Calculated properties

formula & space group & case & method & remark & result \\
\hline
LiFe2IO6 & No. 146 & - & DFT (PBEsol) & - & lowest optical phonon at the zone centre (negative if imaginary) 125.5 cm⁻¹ \\
Ta2WSi6 & C222 & - & PET-OMat-S (machine-learned potential) & - & lowest optical phonon at the zone centre (negative if imaginary) 123.4 cm⁻¹ \\
Ag2Ga2SeSTe2 & No. 5 & - & DFT (PBEsol) & without LO-TO splitting & highest zone-center phonon frequency 313 cm-1 \\
InAl3Sb4 & No. 156 & +1% (11-20) biaxial strain & r2SCAN meta-GGA & without LO-TO splitting & highest zone-center phonon frequency 319 cm-1 \\
Mo2PdSi3 & No. 38 & - & r2SCAN meta-GGA & - & lowest optical phonon at the zone centre (negative if imaginary) 30.15 cm⁻¹ \\
InGaPAs & R3m & -4.5% biaxial strain in the (0001) plane & r2SCAN meta-GGA & - & volume 22.7 Å³/atom \\
AlGa2Ge & No. 123 & - & rVV10 & - & density of states within about 0.2 eV of the Fermi level 0.385 states/eV per atom \\
Al6SbAs5 & Cm & on the lattice of Ga6SbAs5 & PET-MAD-S 1.6 (machine-learned potential) & - & lowest optical phonon at the zone centre (negative if imaginary) 42.59 cm⁻¹ \\